Ti3Ni3GeSi2 (P-62m) was studied in OFR2, where its formation energy equals -0.8 eV/atom. NbRu6Ti (P4/mmm, No. 123) was studied in PET-OMAD-S (machine-learned potential), where its Voigt–Reuss–Hill shear modulus equals 105.5 GPa, its VRH-averaged elastic modulus E equals 279.4 GPa, its single-crystal elastic constant C11 equals 356.7 GPa, its single-crystal elastic constant C12 equals 216.7 GPa, its single-crystal elastic constant C13 equals 220.6 GPa and its single-crystal elastic constant C33 equals 350.6 GPa. MgScGa2 (P4/mmm) was studied in HSE06 hybrid DFT, where its V/N equals 18 Å³/atom. Within GGA-PBEsol, Ti4TaWAl6 (C2/m) is found to have a density of states within about 0.4 eV of the Fermi energy of 0.680 states/eV per atom, a Voigt–Reuss–Hill shear modulus of 64.11 GPa, a VRH-averaged elastic modulus E of 166.7 GPa, a highest Γ-point phonon frequency of the simulation cell of 342.3 cm-1, an energy of mixing ΔE_mix (reference states: Ti2TaAl3 and Ti2WAl3, both in space group Cmmm) of 8.002 meV per atom and a Poisson's ratio ν_H in the Hill approximation of 0.300. Ag3AuLa2 (Pmm2, No. 25) (at 4 gigapascals) was studied in GGA-PBEsol, where its V/N equals 22 Å³/atom. Within GGA-PBEsol, ScPdAg (P63/mmc) is found to have a formation energy of -0.6 eV/atom. Within MACE-MPA-0 (machine-learned potential), NiAs-type scandium monotelluride ((11-20) in-plane biaxial strain of +1%) is found to have a lowest ω_opt(Γ) (< 0 if imaginary) of 106.7 cm-1. Within r2SCAN+SOC, Ta3W5 (I-4m2, No. 119) is found to have a density of states within about 0.2 eV of the Fermi energy of 0.454 states/eV per atom. Within r2SCAN meta-GGA, Sb2Se3Sn2Te2 (Cm, No. 8) (remark: doubtful: the cell and its end members may not have kept one structure) is found to have an energy of mixing ΔE_mix (reference states: Sn2Sb2Se5 and Sn2Sb2Te5, both in space group Cm) of 22.46 meV per atom. lanthanum cobaltite (R-3c, No. 167) was studied in HSE06 hybrid DFT, where its calculated energy gap equals 2.6 eV. In experiments on it, the band gap is 0.5 eV (perovskite, low-spin state, t2g to eg gap). Within HSE06 hybrid DFT, B2NP (P-4m2, No. 115) is found to have a calculated lowest direct bandgap of 1.465 eV. Within MACE-MPA-0 (machine-learned potential), Sr2LuAsO6 (Fm-3m) is found to have a bulk modulus B of 146 GPa.